Simulation summary

compound  space group  functional  result
K<sub>2</sub>Pu<sub>3</sub>O<sub>8</sub>(SeO<sub>3</sub>)<sub>2</sub>  No. 2  hybrid DFT (HSE06)  calculated band gap 2.66 eV
La4Zn2InAl  R-3m  DFT (r2SCAN)  shear modulus 24.0 GPa; Young's modulus 61.9 GPa; Poisson ratio 0.29; density 6.09 g/cm³; hydrostatic bulk modulus 48.5 GPa; universal anisotropy index 0.98
NaSrScF<sub>6</sub>  No. 163  DFT (r2SCAN)  electron density of states mass 23 m_e; effective density of conduction states at 300 K 2.8e+21 per cm³; distance to the next conduction band 0.00 eV; hole mass 27 m_e; hole density of states mass 37 m_e; effective density of valence states at 300 K 5.5e+21 per cm³
C<sub>15</sub>H<sub>13</sub>BrO<sub>5</sub>S  No. 2  r²SCAN+rVV10  hole mass (at 4° from [1−10]) 1.8 m_e; hole mass (at 14° from [110]) 12 m_e